Calculated properties

Crystal  Symmetry  Theory  Remark  Result  expt.
Hf3MoN6  P-62m  DFT-r2SCAN  -  crystallographic density Dx 8.02 g/cm3; formation energy ΔEcp relative to the most competing phases 246 meV atom⁻¹; cohesive energy 6.54 eV per atom  -
CHfMnTi  P4mm, no. 99  DFT-r2SCAN  -  crystallographic density Dx 8.64 g/cm3; cohesive energy 6.04 eV per atom; total DOS at the Fermi energy 0.566 per eV per atom  -
Fe2Mo3Na4O14  R3m, no. 160  r2SCAN+U  -  net magnetization 0.00 μB per atom  -
O6Ta2Zr  P2_1/c, no. 14  DFT-HSE06  -  calculated electronic band gap 1.28 eV  -
Y2ZnNiSe5  P-3m1  r2SCAN+rVV10  -  formation enthalpy -1.35 eV per atom  -
ThZr2Se3S3  C2/m  r2SCAN+rVV10  -  volume 25.3 Å³ per atom  -
AlNO4  Cmme, no. 67  r2SCAN+rVV10  -  formation enthalpy -1.44 eV per atom  -
Au2HfS3  P-3m1  r2SCAN+rVV10  -  volume 23.1 Å³ per atom  -
In2MoO3  P3  DFT-r2SCAN  -  formation enthalpy -1.48 eV per atom  -
Ba3Bi4Zn3  Pnma, no. 62  DFT-r2SCAN  without spin-orbit coupling  calculated electronic band gap 0.15 eV  -
Sc4MgFe2Ni  I4/mmm  DFT-r2SCAN  -  G-modulus 49 GPa; tensile modulus 121 GPa  -
MnSn3  P-1, no. 2  PBEsol+DMFT at 600 K with a fixed double counting  -  magnetic-ion contribution to the states at the poorer edge of the DMFT gap (0 if there is no gap or a wide band sets it) 0.00 %  -
B2Co2MgNi7O14  P2/m, no. 10  DFT-HSE06  -  calculated electronic band gap 0.00 eV  -
As4BaGa2La2  Pc, no. 7  DFT-r2SCAN  -  crystallographic density Dx 5.65 g/cm3; formation energy ΔEcp relative to the most competing phases 17 meV atom⁻¹; cohesive energy 4.26 eV per atom  -
Ag3HfInO5  P4mm, no. 99  DFT-r2SCAN  -  volume 14.5 Å³ per atom  -
As4Co3Sn3  C2/c, no. 15  r2SCAN+rVV10  -  crystallographic density Dx 7.84 g/cm3; formation energy ΔEcp relative to the most competing phases 45 meV atom⁻¹; cohesive energy 3.90 eV per atom; total DOS at the Fermi energy 0.30 per eV per atom  -
BiFeMoO7Y  Cc, no. 9  DFT-HSE06  -  calculated electronic band gap 0.91 eV  -
Li2V(PO4)F2  Pnma  DFT-HSE06  the magnetic order is undecided  net magnetization 0.20 μB per atom  -
dhcp La  P63/mmc  DFT-r2SCAN  -  crystallographic density Dx 6.18 g/cm3; cohesive energy 3.93 eV per atom; total DOS at the Fermi energy 1.626 per eV per atom  density = 6.17 g/cm³ (hexagonal close-packed, 293 K), cohesive energy = 423 kJ/mol (enthalpy of atomisation)
C3NNb4  R-3m, no. 166  DFT (LDA)  -  formation enthalpy -0.85 eV per atom  -
hexagonal nickel(II) sulfide  -  DFT-HSE06  -  calculated minimum direct band gap 2.54 eV  -
Sc4Si  P-1, no. 2  DFT-r2SCAN  -  crystallographic density Dx 3.12 g/cm3; formation energy ΔEcp relative to the most competing phases 49 meV atom⁻¹; cohesive energy 4.54 eV per atom; total DOS at the Fermi energy 0.75 per eV per atom  -
B4Mo4Ru  C2/m, no. 12  DFT-r2SCAN  -  formation enthalpy -0.44 eV per atom  -
LiNaS  P4/nmm, no. 129  DFT-HSE06  -  formation enthalpy -1.32 eV per atom  -